Calculated properties

Q: What does r²SCAN+rVV10 give for C10H5Cl4NS2 in #4?
A: The electron DOS effective mass is 8.9 m_0, the CB effective density of states at 300 K is 6.7e+20 per cm³, the CB1–CB2 separation is 0.00 eV, the effective mass of a hole (m*h) is 8.2 m_0, the valence band DOS mass is 5.4 m_0 and the NV (300 K) is 3.1e+20 per cm³.

Task: estimate the r²SCAN+U result for ZnNi2O4 in #88.
Answer: electron DOS effective mass 1.8 m_0, CB effective density of states at 300 K 6e+19 per cm³, gap to the next-higher conduction band in the same spin channel 0.01 eV, ΔE from CBM to opposite-spin CBM 1.53 eV, effective mass of a hole (m*h) 1.8 m_0 and valence band DOS mass 1.8 m_0

Q: What does DFT-r2SCAN give for Sr2(CN2)Br2 in C2/m?
A: The electron DOS effective mass is 0.44 m_0, the CB effective density of states at 300 K is 7.4e+18 per cm³, the CB1–CB2 separation is 0.65 eV, the effective mass of a hole (m*h) is 2.0 m_0, the valence band DOS mass is 2.8 m_0 and the NV (300 K) is 1.1e+20 per cm³.

Task: estimate the r²SCAN+rVV10 result for CH2O2·HF in #62.
Answer: electron DOS effective mass 9.4 m_0, CB effective density of states at 300 K 7.3e+20 per cm³, CB1–CB2 separation 0.00 eV, effective mass of a hole (m*h) 3.8 m_0, valence band DOS mass 9.3 m_0 and NV (300 K) 7.1e+20 per cm³